First-principles data

We ran scalar-relativistic r2SCAN on an isolated pair of neutral Nb and Cs atoms (lowest electronic state found) and found that its HOMO level at 1.4 Å separation is -4.28 eV, its HOMO level at 1.5 Å separation is -4.13 eV, its HOMO level at 1.6 Å separation is -3.85 eV, its HOMO level at 1.8 Å separation is -3.32 eV, its HOMO level at 2 Å separation is -2.93 eV and its HOMO level at 2.2 Å separation is -2.53 eV.

When the Cr + Lu system (two neutral atoms in free space) (lowest-energy electronic state found) is calculated with scalar-relativistic r2SCAN, the HOMO level at 0.3 Å separation is -4.42 eV, the HOMO level at 0.35 Å separation is -5.37 eV, the HOMO level at 0.4 Å separation is -5.83 eV, the HOMO level at 0.45 Å separation is -5.84 eV, the HOMO level at 0.5 Å separation is -5.41 eV and the HOMO level at 0.6 Å separation is -4.61 eV.

When the Be + Ag system (two neutral atoms in free space) (lowest-energy electronic state found) is calculated with scalar-relativistic r2SCAN, the HOMO level at 0.125 Å separation is -5.37 eV, the HOMO level at 0.15 Å separation is -5.35 eV, the HOMO level at 0.2 Å separation is -5.24 eV, the HOMO level at 0.25 Å separation is -4.01 eV, the HOMO level at 0.3 Å separation is -3.78 eV and the HOMO level at 0.35 Å separation is -3.84 eV.

We ran scalar-relativistic r2SCAN on the As + Os system (two neutral atoms in free space) (lowest-energy electronic state found) and found that its HOMO level at 1.4 Å separation is -5.04 eV, its HOMO level at 1.5 Å separation is -5.12 eV, its HOMO level at 1.6 Å separation is -5.12 eV, its HOMO level at 1.8 Å separation is -5.05 eV and its HOMO level at 2 Å separation is -4.95 eV.

We ran scalar-relativistic r2SCAN on the La + Pt system (two neutral atoms in free space) (lowest-energy electronic state found) and found that its HOMO level at 0.4 Å separation is -4.37 eV, its HOMO level at 0.45 Å separation is -4.48 eV, its HOMO level at 0.5 Å separation is -3.73 eV, its HOMO level at 0.6 Å separation is -4.64 eV, its HOMO level at 0.7 Å separation is -2.74 eV and its HOMO level at 0.8 Å separation is -2.56 eV.

We ran scalar-relativistic r2SCAN on the Sc + In system (two neutral atoms in free space) (lowest-energy electronic state found) and found that its HOMO level at 0.7 Å separation is -3.77 eV, its HOMO level at 0.8 Å separation is -3.39 eV, its HOMO level at 0.9 Å separation is -3.14 eV, its HOMO level at 1 Å separation is -3.14 eV, its HOMO level at 1.1 Å separation is -3.10 eV and its HOMO level at 1.2 Å separation is -2.93 eV.

We ran scalar-relativistic r2SCAN on the Br + Mo system (two neutral atoms in free space) (lowest-energy electronic state found) and found that its HOMO level at 0.7 Å separation is -3.59 eV, its HOMO level at 0.8 Å separation is -4.14 eV, its HOMO level at 0.9 Å separation is -4.32 eV, its HOMO level at 1 Å separation is -4.19 eV, its HOMO level at 1.1 Å separation is -3.75 eV and its HOMO level at 1.2 Å separation is -3.80 eV.

When the He + Xe system (two neutral atoms in free space) (lowest-energy electronic state found) is calculated with scalar-relativistic r2SCAN, the HOMO level at 0.1 Å separation is -2.87 eV, the HOMO level at 0.125 Å separation is -2.01 eV, the HOMO level at 0.15 Å separation is -2.17 eV, the HOMO level at 0.2 Å separation is -2.14 eV, the HOMO level at 0.25 Å separation is -2.72 eV and the HOMO level at 0.3 Å separation is -2.69 eV.

We ran scalar-relativistic r2SCAN on an isolated pair of neutral Tc and W atoms (lowest electronic state found) and found that its HOMO level at 1.4 Å separation is -3.53 eV, its HOMO level at 1.5 Å separation is -3.57 eV, its HOMO level at 1.6 Å separation is -3.54 eV, its HOMO level at 1.8 Å separation is -3.48 eV and its HOMO level at 2 Å separation is -3.86 eV.

When an isolated pair of neutral Ga and Sb atoms (lowest electronic state found) is calculated with scalar-relativistic r2SCAN, the HOMO level at 0.3 Å separation is -4.88 eV, the HOMO level at 0.35 Å separation is -3.16 eV, the HOMO level at 0.4 Å separation is -3.62 eV, the HOMO level at 0.45 Å separation is -1.56 eV, the HOMO level at 0.5 Å separation is -2.51 eV and the HOMO level at 0.6 Å separation is -2.32 eV.

We ran scalar-relativistic r2SCAN on the N + Ga system (two neutral atoms in free space) (lowest-energy electronic state found) and found that its HOMO level at 1.5 Å separation is -6.36 eV and its HOMO level at 1.6 Å separation is -6.13 eV.

We ran scalar-relativistic r2SCAN on the Na + Rh system (two neutral atoms in free space) (lowest-energy electronic state found) and found that its HOMO level at 1.1 Å separation is -4.63 eV, its HOMO level at 1.2 Å separation is -4.67 eV, its HOMO level at 1.3 Å separation is -4.28 eV, its HOMO level at 1.4 Å separation is -3.89 eV, its HOMO level at 1.5 Å separation is -3.56 eV and its HOMO level at 1.6 Å separation is -3.21 eV.

When the In + I system (two neutral atoms in free space) (lowest-energy electronic state found) is calculated with scalar-relativistic r2SCAN, the HOMO level at 0.8 Å separation is -3.14 eV, the HOMO level at 0.9 Å separation is -2.63 eV, the HOMO level at 1 Å separation is -2.88 eV, the HOMO level at 1.1 Å separation is -3.25 eV, the HOMO level at 1.2 Å separation is -3.56 eV and the HOMO level at 1.3 Å separation is -3.79 eV.

We ran scalar-relativistic r2SCAN on the Mg + K system (two neutral atoms in free space) (lowest-energy electronic state found) and found that its HOMO level at 0.9 Å separation is -2.70 eV, its HOMO level at 1 Å separation is -2.02 eV, its HOMO level at 1.1 Å separation is -2.54 eV, its HOMO level at 1.2 Å separation is -2.43 eV, its HOMO level at 1.3 Å separation is -2.41 eV and its HOMO level at 1.4 Å separation is -2.43 eV.

When an isolated pair of neutral Cr and In atoms (lowest electronic state found) is calculated with scalar-relativistic r2SCAN, the HOMO level at 0.25 Å separation is -2.06 eV, the HOMO level at 0.3 Å separation is -3.48 eV, the HOMO level at 0.35 Å separation is -5.88 eV, the HOMO level at 0.4 Å separation is -5.92 eV, the HOMO level at 0.45 Å separation is -5.72 eV and the HOMO level at 0.5 Å separation is -5.06 eV.

We ran scalar-relativistic r2SCAN on an isolated pair of neutral Ar and Zn atoms (lowest electronic state found) and found that its HOMO level at 3 Å separation is -5.95 eV, its HOMO level at 3.25 Å separation is -6.06 eV and its HOMO level at 3.5 Å separation is -6.13 eV.

When an isolated pair of neutral C and Ga atoms (lowest electronic state found) is calculated with scalar-relativistic r2SCAN, the HOMO level at 1.5 Å separation is -5.42 eV and the HOMO level at 1.6 Å separation is -5.55 eV.

When the Pd + Tl system (two neutral atoms in free space) (lowest-energy electronic state found) is calculated with scalar-relativistic r2SCAN, the HOMO level at 1.5 Å separation is -3.67 eV, the HOMO level at 1.6 Å separation is -3.78 eV, the HOMO level at 1.8 Å separation is -3.93 eV, the HOMO level at 2 Å separation is -4.01 eV, the HOMO level at 2.2 Å separation is -4.08 eV and the HOMO level at 2.4 Å separation is -4.09 eV.

When the Pd + Os system (two neutral atoms in free space) (lowest-energy electronic state found) is calculated with scalar-relativistic r2SCAN, the HOMO level at 0.4 Å separation is -4.87 eV, the HOMO level at 0.45 Å separation is -4.19 eV, the HOMO level at 0.5 Å separation is -3.92 eV, the HOMO level at 0.6 Å separation is -4.73 eV, the HOMO level at 0.7 Å separation is -4.66 eV and the HOMO level at 0.8 Å separation is -4.38 eV.

When the Y + La system (two neutral atoms in free space) (lowest-energy electronic state found) is calculated with scalar-relativistic r2SCAN, the HOMO level at 1.4 Å separation is -3.53 eV, the HOMO level at 1.5 Å separation is -3.54 eV, the HOMO level at 1.6 Å separation is -3.05 eV, the HOMO level at 1.8 Å separation is -2.50 eV, the HOMO level at 2 Å separation is -2.49 eV and the HOMO level at 2.2 Å separation is -2.70 eV.

When an isolated pair of neutral Br and Cd atoms (lowest electronic state found) is calculated with scalar-relativistic r2SCAN, the HOMO level at 0.3 Å separation is -2.10 eV, the HOMO level at 0.35 Å separation is -2.33 eV, the HOMO level at 0.4 Å separation is -1.11 eV, the HOMO level at 0.45 Å separation is -2.95 eV, the HOMO level at 0.5 Å separation is -3.10 eV and the HOMO level at 0.6 Å separation is -2.98 eV.

When an isolated pair of neutral Cu and Rb atoms (lowest electronic state found) is calculated with scalar-relativistic r2SCAN, the HOMO level at 2 Å separation is -3.50 eV, the HOMO level at 2.2 Å separation is -3.56 eV and the HOMO level at 2.4 Å separation is -3.58 eV.

When an isolated pair of neutral Li and Xe atoms (lowest electronic state found) is calculated with scalar-relativistic r2SCAN, the HOMO level at 0.8 Å separation is -2.35 eV, the HOMO level at 0.9 Å separation is -2.55 eV, the HOMO level at 1 Å separation is -2.76 eV, the HOMO level at 1.1 Å separation is -2.89 eV, the HOMO level at 1.2 Å separation is -2.91 eV and the HOMO level at 1.3 Å separation is -2.86 eV.

We ran scalar-relativistic r2SCAN on the He + Be system (two neutral atoms in free space) (lowest-energy electronic state found) and found that its HOMO level at 0.6 Å separation is -3.97 eV, its HOMO level at 0.7 Å separation is -3.87 eV, its HOMO level at 0.8 Å separation is -3.77 eV, its HOMO level at 0.9 Å separation is -3.69 eV, its HOMO level at 1 Å separation is -4.24 eV and its HOMO level at 1.1 Å separation is -4.25 eV.